Computed values

An O atom (bonded to 3 In; 3.44 Å from the defect) at an O vacancy (charge 0; the missing O was bonded to 3 In and 1 Zn; nearest metals Zn at 1.6 Å, In at 1.6 Å, In at 2.3 Å, In at 2.5 Å and Ga at 3.6 Å) in glassy InGaZnO4 was studied in DFT-r2SCAN (remark: such values missed their lab check; a learned potential made the glass), where its quadrupole coupling C_Q of ¹⁷O equals 4.67 MHz and its field-gradient asymmetry η equals 0.55.